Within r2SCAN, Sc6Ge2SiS3 (space group #12) (remark: metallic, and in good metals electrons carry most of the heat) is found to have a Pugh's ratio B/G of 1.69, a P-wave velocity VP of 6.31 km s⁻¹, a shear sound velocity of 3.62 km s⁻¹, a Debye sound velocity vD of 4.02 km s⁻¹, a T_Debye of 446 K and a minimum lattice thermal conductivity κ_min of 1.0 W m⁻¹ K⁻¹.